compound	space group	system	theory	remark	result
the aqueous oxidation of the Si-Si bond of SiH(SiH3)2-SiH3 (a cluster model of silicon) by H2O2 with H3O⁺	-	3 further explicit waters, etchant at 1 mol/L, its parts already together, one-step oxidation	ωB97M-V/C-PCM//B3LYP-D4	this method missed its lab check; the change with temperature is unreliable	log10 k (Eyring, per bond, k in s⁻¹, 80 °C, 1 M preassociated etchant) -9.5
clean Co(0001)	-	surface Co atom (bonded to 9 Co, and to 2 C of the adsorbate; 0.1 Å above the adsorbate-free surface's top heavy atom) beside the adsorbed product of the step aniline → NHPh* + H* (aniline dissociates at a bond to H), coverage = 1.19/nm2	r2SCAN on r2SCAN+rVV10 geometries	the product may have lower forms	ground-state QTAIM charge of Co 0.13 e; QTAIM charge of Co in the presence of the core hole, including the hole's charge 0.01 e; ground-state local spin moment of Co 1.62 μB; local spin moment of Co in the presence of the core hole 0.35 μB
dissociation of adsorbed CH2CHCHC into adsorbed CHCHCHC and H on Ru(0001)	-	-	r2SCAN+rVV10//rev-vdW-DF2	not checked against measurements	reaction energy E_rxn, non-interacting separate adsorbates -0.54 eV
Ga4LuNi	Cmcm, orthorhombic	r2SCAN-relaxed structure, a < c < b	r2SCAN + SOC	-	Sharvin conductance per unit area through the (111) plane 0.539 ×10¹⁵ S/m²
single gas-phase pair of neutral Ni and Cd atoms	-	lowest-energy state found, classical scattering from the repulsive branch, as a function of c.m. collision energy	scalar-relativistic CCSD(T)	not checked against measurements; less sure, as one determinant describes the pair poorly	momentum transfer cross-section σmt at a collision energy of 100 eV 4.31 Å²; momentum transfer cross-section σmt at a collision energy of 300 eV 2.69 Å²
gas-phase reaction AlH2(iPr-amd) → AlH2(CH3) + CH3CH(CH3)NCNCH(CH3)CH3	-	iPr-amd: N,N'-diisopropylacetamidinate	RPBE//PBE0-D3(BJ)	the same calculation in ωB97M-V missed its lab check on main-group barriers; a bond opens before this saddle, over an unknown barrier	activation enthalpy ΔH‡ at 298 K, one step 210.1 kJ/mol
a-SiN:H with 20 at.% H (Si44N62H26 model)	-	one NH3 molecule, energetically preferred site in one glass model, centered 2.24 Å from the nearest atom of the unperturbed network, closest approach N–Si at 1.83 Å	r2SCAN+rVV10	not checked against measurements; the glass is a bond-switching model; bonds of the glass change; for the intact gas, which may also react with the glass	dissolution energy (referenced to the free gas, negative if favorable) -1.18 eV; vibrational zero-point contribution to the solution energy E_sol 0.16 eV
nickel monosilicide (NiSi)	Pnma, orthorhombic	Ni–Si vacancy pair	r2SCAN	not checked against measurements	migration volume ΔVm along [010] -2.9 Å3; ν0 (Vineyard), b-axis hop 230 THz; unstable-mode frequency (magnitude) at the saddle point for diffusion along the b axis 2.7 THz
amorphous InGaZnO4 of low density (4.75 g/cm³)	-	Ga atom (bonded to 4 O; 3.66 Å from the defect) at interstitial H (charge -1; as H on metal; nearest metals In at 1.8 Å, Ga at 3.0 Å, Ga at 3.0 Å, In at 3.0 Å and Zn at 3.1 Å)	HSE06 on r2SCAN geometries	such values missed their lab check; a learned potential made the glass; usually not the lowest form at this charge	⁷¹Ga quadrupole coupling C_Q (eQV_zz/h) 20.7 MHz
H-passivated Si(111) surface with one H per top-layer Si	-	ordered monolayer of the alkene C14H28 (Si-H* + R-CH=CH2 → Si-CH2CH2R*, R = dodecyl), 3.13 × 10¹⁴ molecules/cm², 2 per cell	rev-vdW-DF2	this kind of calculation missed its lab check; such tilts were far too large	average tail tilt angle from the surface normal 57.5 degrees
reaction cyclo[CH2CHCHCHCHCH]* → C6H6* + H* on Si-terminated C49-TiSi2(021) (axes a < c < b)	-	-	optB88-vdW//rev-vdW-DF2	the same calculation in rev-vdW-DF2 missed its lab check; the surface itself rearranges	reaction barrier measured from the adsorbed reactant 0.93 eV
amorphous In-Ga-Zn-O (In:Ga:Zn = 2:1:1)	-	O atom (bonded to 2 In and 2 Zn; 2.43 Å from the defect) at an O vacancy holding two H (charge 0; as two H on metals; the missing O was bonded to 2 In and 2 Zn; nearest metals Zn at 2.0 Å, In at 2.1 Å, In at 2.2 Å, Zn at 2.5 Å and Zn at 3.4 Å)	HSE06 on r2SCAN geometries	such values missed their lab check; a learned potential made the glass	oxygen-17 quadrupolar coupling C_Q -2.44 MHz
polar Pca2₁ phase of ZrO2 with 12.5 cat.% Al and 12.5 cat.% Nb	-	0 GPa, Zr24Al4Nb4O64 quasirandom supercell, single configuration, single domain, 1-axis on the long axis, 3-axis on the polarization vector as defined from cubic fluorite	r2SCAN	not checked against measurements	elastic constant C44 67 GPa; elastic constant C55 33 GPa; elastic constant C66 73 GPa
clean amorphous Al2O3 surface	-	Al atom (in C2H6Al; bonded to 2 C, and to 2 O of the surface) of reacted AlMe2Cl (split into C2H6Al (on Al and O) and Cl (on Al)), coverage = 0.90/nm2	r2SCAN ΔSCF on r2SCAN+rVV10 geometries	not checked against measurements; one small patch, and a learned potential made the glass; other products may be lower	Al 2p3/2 photoelectron binding-energy shift ΔEb, taking Al bonded to 2 C and Cl in gaseous AlCl(CH3)2 as zero -0.43 eV; initial-state part of the Al 2p3/2 shift (relative to Al bonded to 2 C and Cl in gaseous AlMe2Cl) 0.52 eV; final-state (screening) part of the Al 2p3/2 shift (relative to Al bonded to 2 C and Cl in gaseous AlMe2Cl) -0.95 eV
amorphous In-Ga-Zn oxide (In:Ga:Zn = 3:1:1)	-	Zn atom (bonded to 5 O; 3.69 Å from the defect) at an O vacancy (charge 0; the missing O was bonded to 2 In and 1 Zn; nearest metals In at 1.7 Å, Zn at 1.8 Å, In at 1.9 Å, In at 3.3 Å and Zn at 3.3 Å)	HSE06 on r2SCAN geometries	such values missed their lab check; a learned potential made the glass; it may ionize in a larger cell; includes a lasting rearrangement of the glass	nuclear quadrupole coupling constant C_Q of ⁶⁷Zn 12.6 MHz
rutile tin dioxide	P4_2/mnm, tetragonal	substitutional magnesium impurity at the tin site (Mg_{Sn}), charge 0, spin 1, about C2v symmetry, nucleus: O with 2 Sn at 2.15 to 2.18 Å and 1 Mg at 2.22 Å, with the most spin, mean of 2 alike	r2SCAN on HSE06 geometries	in a test radical the isotropic part was over 25% off the all-electron value	¹⁷O isotropic hyperfine coupling constant -47.4 MHz; ¹⁷O anisotropic hfi parameter (A∥ − a)/2 -59.1 MHz
amorphous Ta2O5 with 4.7 OH per nm²	-	bis(cyclopentadienyl)dimethylhafnium adsorbed, 1.27 nm² cell, gas at 10 Pa	transition-state theory on optB88-vdW//r2SCAN+rVV10	not checked against measurements; one patch of a glass that a learned potential made; the slab has a lower form	log10(θ) at adsorption-desorption equilibrium for the intact molecule, 250 °C, reactions ignored -1.6
single N-for-O substitution in an amorphous oxide with cation composition In:Ga:Zn = 2:1:2	-	O site originally coordinated by two Ga at 1.78 and 1.91 Å and one In at 2.15 Å	HISS	a learned potential made the glass; not checked against measurements, and a related check on crystals missed; a single hole may be bound too weakly; one site in one model	(+/0) CTL below the CBM 1.03 eV; (0/-) CTL below the CBM 0.54 eV; (+/0) CTL above the VBM 2.28 eV; (0/-) CTL above the VBM 2.77 eV
zinc-blende Ge0.5Si0.5	-	substitutional niobium impurity at the silicon site (Nb_{Si})	HSE06	less sure for a partly filled d or f shell	(0/-) CTL above the VBM 0.49 eV; (0/-) CTL below the CBM 0.60 eV
tetragonal tungsten disilicide	-	-	RPBE	not checked against measurements	λe-ph 0.0923; λtr (∥ a) 0.0905; transport electron-phonon coupling constant λtr along c 0.0769; ω_log 24.0 meV
coincidence interface of Ir(111) with Ta-terminated WC-type TaN(0001)	-	near-coincidence 16:13 cell, rotated through 13.9°, TaN layer under 2.7% and 2.7% in-plane strain	r2SCAN	an idealized interface	closest approach of Ir and N atoms across the interface 3.61 angstrom; closest approach of Ir and Ta atoms across the interface 2.50 angstrom
Al9Co2Sr	P6/mmm, hexagonal	r2SCAN-relaxed structure	PBEsol + Boltzmann transport with a constant mean free path	not checked against measurements	transverse orbital magnetoresistance Δρ/ρ at Bλ = 100 T nm (averaged over three axes) 0.86 %; transverse orbital magnetoresistance Δρ/ρ at Bλ = 1000 T nm (averaged over three axes) 24 %; longitudinal Lorentz-force magnetoresistance Δρ/ρ0 (three-axis mean, B × mean free path = 100 T nm) 0.31 %; longitudinal Lorentz-force magnetoresistance Δρ/ρ0 (three-axis mean, B × mean free path = 1000 T nm) 8.1 %
WN	Pm-3m	Al migration by the interstitial mechanism	RPBE on r2SCAN geometries	not checked against measurements; a structure wasn't relaxed in its final electronic state	barrier to long-range 3D migration 6.97 eV; formation energy of the highest transition state for Al migration, referenced to bulk Al 5.68 eV
the reaction Ti(CH3CH(CH3)O)2* + H* → Ti(CH3CH(CH3)O)* + CH3CH(CH3)OH* on Al-terminated γ-TiAl(110)	-	-	harmonic transition-state theory on optB88-vdW//rev-vdW-DF2	the same calculation in rev-vdW-DF2 missed its lab check on barriers; the saddle is only one stage's, and another may be higher; DFT didn't follow the whole path	log10 of the site-normalized forward rate constant in s⁻¹ at unit coverages, 200 °C -13.3; log10 of the site-normalized forward rate constant in s⁻¹ at unit coverages, 300 °C -8.6; log10 of the site-normalized forward rate constant in s⁻¹ at unit coverages, 400 °C -5.2; log10 kb (s⁻¹ per site, unit coverages) at 300 °C 10.0